{"compound": "C₂H₂ on Al/Cu-terminated η2-CuAl(001) (axis setting b < c < a)", "method": "rev-vdW-DF2", "ΔZPE_ads [eV]": 0.08, "Bader charge on the adsorbate (net) [e]": -1.40, "work-function difference between the surface with and without the adsorbate, one adsorbate per 1.23 nm² [eV]": 0.21, "harmonic ν_max of the adsorbate [cm^-1]": 2949}
{"compound": "c-CH₂CH₂CH₂CH₂CH₂CH₂CH₂CH₂/Rh(100)", "method": "rev-vdW-DF2", "ΔZPE_ads [eV]": -0.09, "Bader charge on the adsorbate (net) [e]": 0.04, "work-function difference between the surface with and without the adsorbate, one adsorbate per 1.16 nm² [eV]": -0.83, "harmonic ν_max of the adsorbate [cm^-1]": 2959}
{"compound": "Ru(acac)2(CO)2 adsorbed on Al/Ru-terminated RuAl(110)", "system": "acac: acetylacetonate", "method": "rev-vdW-DF2", "ΔZPE_ads [eV]": -0.13, "Bader charge on the adsorbate (net) [e]": -2.19, "work-function difference between the surface with and without the adsorbate, one adsorbate per 1.77 nm² [eV]": -0.82, "harmonic ν_max of the adsorbate [cm^-1]": 3113}
{"compound": "CH₂CCHCCH* on Al-terminated NiAl(100)", "method": "rev-vdW-DF2", "ΔZPE_ads [eV]": 0.04, "Bader charge on the adsorbate (net) [e]": -3.33, "work-function difference between the surface with and without the adsorbate, one adsorbate per 1.0 nm² [eV]": -0.18, "harmonic ν_max of the adsorbate [cm^-1]": 3051}